CuAg$_{3}$F$_{6}$ [Fm$\bar{3}$m]
functional: r²SCAN
maximum on-site magnetic moment: 1.00 μB
saturation magnetization: 0.00 T
energy of the lowest non-ferromagnetic order relative to the ferromagnetic state: -63.9 meV per magnetic atom

Ti$_{5}$LiSb$_{3}$ [P6$_{3}$/mcm]
functional: r²SCAN
maximum on-site magnetic moment: 0.87 μB
saturation magnetization: 0.05 T
magnitude of the spin polarisation of the Fermi-level density of states: 7 %
energy of the lowest non-ferromagnetic order relative to the ferromagnetic state: -40 meV per magnetic atom

Ga$_{2}$FeF$_{9}$ [P$\bar{3}$m1]
functional: r2SCAN+U
remark: the magnetic order is undecided
maximum on-site magnetic moment: 4.12 μB
saturation magnetization: 0.00 T
energy of the lowest non-ferromagnetic order relative to the ferromagnetic state: -6 meV per magnetic atom

CrZnSe$_{2}$ [P3m1]
functional: r²SCAN
maximum on-site magnetic moment: 3.59 μB
saturation magnetization: 0.54 T
magnitude of the spin polarisation of the Fermi-level density of states: 100 %
energy of the lowest non-ferromagnetic order relative to the ferromagnetic state: 21 meV per magnetic atom